Calculated properties

Task: estimate the r²SCAN result for Li2Ga2Te3S (C2, no. 5).
Answer: total magnetic moment per atom 0.00 μ_B/atom

Q: What does r²SCAN give for Co2ReN3 (P4/mmm, no. 123)?
A: The cell volume per atom is 9.8 Å^3/atom.

Task: estimate the r²SCAN result for Zn2Ga2Te5 (Imm2, no. 44).
Answer: cell volume per atom 30.7 Å^3/atom

Q: What does HSE06 give for Cs3BAs2 (C2/c, no. 15)?
A: The computed minimum direct energy gap is 2.39 eV.

Q: What does r²SCAN give for K2NaVO4 (P2_1/m, no. 11)?
A: The enthalpy of formation is -2.38 eV atom⁻¹.

Q: What does r²SCAN give for SrSnS2 (Pm, no. 6)?
A: The DOS effective mass of electrons mde is 0.39 mₑ, the m*e along the lightest axis is 0.16 mₑ, the electron effective mass in the heaviest direction is 0.58 mₑ, the CB to CB+1 separation ΔE at the CBM k-point is 1.47 eV, the valence-band DOS effective mass is 0.35 mₑ and the hole effective mass in the lightest direction is 0.17 mₑ.

Measurements on PNCl2 (Pnma) find a density of 1.98 g/cm³ (298 K).
Q: What does r2SCAN+D4 give for dichlorophosphazene (I-42d, no. 122)?
A: The D_calc is 2.11 g/cm^3 and the formation energy with respect to competing phases is 12 meV atom⁻¹.

Q: What does r2SCAN with spin-orbit coupling give for MgGa2Te2Se2 (P1, no. 1)?
A: The VB-edge spin splitting Δv from r2SCAN is 8 meV, the r2SCAN-calculated Rashba SOC parameter α of the VB edge is 0.24 eV Å, the r2SCAN share of the spin texture along one axis near the VBM is 88 %, the overall single-axis fraction of the VBM spin texture (r2SCAN) is 87 % and the CBM spin splitting (r2SCAN) is 5 meV.